First-principles data

crystal  space group  system  measured  theory  remark  electron work function [eV]
(110)-oriented ordered Hf0.5Ti0.5Si2 surface  F222, orthorhombic  t_film = 4.2 Å  -  GGA-PBEsol  -  3.7
(11-20)-oriented TaWN2 surface  P-6m2, hexagonal  t_film = 5.8 Å  -  GGA-PBE  -  4.1
InGaTe5  I-4  (100) surface, 4.0 Å film  -  DFT-LDA  doubtful: the cell's symmetry or starting geometry may have kept it from a lower structure  4.9
(010)-oriented Fe2Co2PtNi surface  Amm2, orthorhombic  t_film = 7.3 Å  -  GGA-PBEsol  -  4.8
(110)-oriented TiAl surface  Pmmm, orthorhombic  t_film = 7.1 Å  -  GGA-PBEsol  -  4.3
(10-10)-oriented epsilon-TaN surface  P-62m, hexagonal  t_film = 7.4 Å  TaN (phase not stated): work function 4.3 eV (film, approximate, gate metal)  DFT-LDA  -  4.6
CaNi2Si2  I4/mmm  (100) surface, 3.9 Å film  -  GGA-PBEsol  -  4.0
ordered InP0.5As0.5  -  (11-20) surface slab, thickness ≈ 10 Å, indexed as {110} in the underlying cubic cell  -  GGA-PBE  -  4.5